Simulation summary

We ran PBE on Hf3Zr3N4 [No. 8] and found that its DOS near EF (about ±0.2 eV) is 0.450 states/eV per atom.
When SrCd2Sb2 [P-3m1] is calculated with PBE, the DOS near EF (about ±0.2 eV) is 0.031 states/eV per atom.
When Ni5Ga2Al3 [P4/mmm] is calculated with r2SCAN, the DOS near EF (about ±0.2 eV) is 0.404 states/eV per atom.
We ran PBEsol on IrCuAl4 [No. 123] and found that its DOS near EF (about ±0.2 eV) is 0.410 states/eV per atom.